DFT results

Task: estimate the r2SCAN+rVV10 result for the reaction Si-CH3 + HBr → Si-Br + CH4 of one molecule with one Si-CH3 bond in amorphous hydrogenated silicon carbide (a-SiC:H) containing 42 at.% hydrogen (Si40C44H60 model) (at one 1.88 Å bond picked for a low transition state, with the attacked Si bonded to 4 C, and the leaving C to 3 H and 1 Si at angles of 106°, 108° and 120° to the bond, at the transition state) (remark: the glass is a bond-switching model).
Answer: attacked-Si Bader charge 2.74 e, net atomic charge of the leaving C from Bader analysis -0.67 e, Bader effective charge of the Br atom originating from the molecule -0.58 e and Bader charge on the transferred H atom 0.26 e

Task: estimate the r2SCAN+rVV10 result for the reaction Si-N + H2 → Si-H + H-N of one molecule with one Si-N bond in hydrogenated amorphous silicon carbon nitride (SiCN:H) with 21 at.% H (model composition Si46N32C26H28) (at one 1.84 Å bond picked for a low product, with the attacked Si bonded to 1 N and 3 C, and the leaving N to 3 Si at angles of 84° and 132° to the bond, in the product) (remark: the glass is a bond-switching model).
Answer: attacked-Si Bader charge 2.72 e, net atomic charge of the leaving N from Bader analysis -1.95 e, AIM charge on the attacking hydrogen atom from the reactant molecule -0.66 e and Bader charge on the transferred H atom 0.43 e

Q: What does r2SCAN+rVV10 give for the reaction Si-N + HBr → Si-Br + H-N of one molecule with one Si-N bond in SiBCN glass (H atomic fraction 8%, model stoichiometry Si28B24N54C8H10) (at one 1.66 Å bond picked as typical, with the attacked Si bonded to 3 N and 1 C, and the leaving N to 1 B and 1 Si at an angle of 144° to the bond, in the product) (remark: the glass is a bond-switching model; other bonds change too; the molecule splits at another bond first; the attacked bond doesn't fully break)?
A: The attacked-Si Bader charge is 2.98 e, the net atomic charge of the leaving N from Bader analysis is -1.97 e, the Bader effective charge of the Br atom originating from the molecule is -0.59 e and the Bader charge on the transferred H atom is 0.44 e.

Task: estimate the r2SCAN+rVV10 result for the reaction Si-H + CH3OH → Si-OCH3 + H2 of one molecule with one Si-H bond in hydrogenated amorphous silicon (a-Si:H) containing 10% hydrogen (H12Si108 supercell) (at one 1.5 Å bond picked for a low transition state, with the attacked Si bonded to H at 1.50, Si at 2.35, Si at 2.45 and Si at 2.49 Å, and the leaving H to 1 Si, in the product) (remark: a learned potential made the glass).
Answer: attacked-Si Bader charge 0.83 e and Bader effective charge of the O atom originating from the molecule -1.39 e

Q: What does r2SCAN+rVV10 give for the reaction Si-Si + HCl → Si-Cl + H-Si of one molecule with one Si-Si bond in glassy SiO_x at x = 1.5 (Si44O66 structural model) (at one 2.37 Å bond picked as typical, with the attacked Si bonded to 3 O and 1 Si, and the leaving Si to 2 O and 2 Si at angles of 99°, 109° and 117° to the bond, in the product) (remark: the glass is a bond-switching model)?
A: The attacked-Si Bader charge is 3.18 e, the net atomic charge of the leaving Si from Bader analysis is 2.44 e, the Bader effective charge of the Cl atom originating from the molecule is -0.75 e and the Bader charge on the transferred H atom is -0.66 e.

Task: estimate the r2SCAN+rVV10 result for the reaction Si-OH + H2S → Si-SH + H2O of one molecule with one Si-OH bond in non-crystalline SiO2 with 1 mol of OH per 6 mol of Si (simulation cell Si36O75H6) (at one 1.62 Å bond picked as typical, with the attacked Si bonded to 4 O, and the leaving O to 1 H and 1 Si at an angle of 114° to the bond, at the transition state) (remark: the glass is a bond-switching model; the highest of 2 saddles).
Answer: attacked-Si Bader charge 3.09 e, net atomic charge of the leaving O from Bader analysis -1.29 e, Bader effective charge of the S atom originating from the molecule -0.58 e and Bader charge on the transferred H atom 0.62 e

Task: estimate the r2SCAN+rVV10 result for the reaction Si-O + CH3OH → Si-OCH3 + H-O of one molecule with one Si-O bond in SiOCN glass (H atomic fraction 11%, model stoichiometry Si40O40N18C10H14) (at one 1.62 Å bond picked as typical, with the attacked Si bonded to 2 O and 2 N, and the leaving O to 2 Si at an angle of 130° to the bond, before the molecule comes) (remark: the glass is a bond-switching model).
Answer: attacked-Si Bader charge 3.17 e and net atomic charge of the leaving O from Bader analysis -1.63 e

Task: estimate the r2SCAN+rVV10 result for the reaction Si-O + NH3 → Si-NH2 + H-O of one molecule with one Si-O bond in amorphous CaMgSi2O6 network (at one 1.6 Å bond picked as typical, with the attacked Si bonded to 4 O, and the leaving O to 1 Si, 1 Mg and 1 Ca at angles of 118° and 144° to the bond, with the molecule beside it, before it reacts) (remark: a learned potential made the glass; other bonds change too).
Answer: attacked-Si Bader charge 3.21 e, net atomic charge of the leaving O from Bader analysis -1.62 e, Bader effective charge of the N atom originating from the molecule -1.30 e and Bader charge on the transferred H atom 0.44 e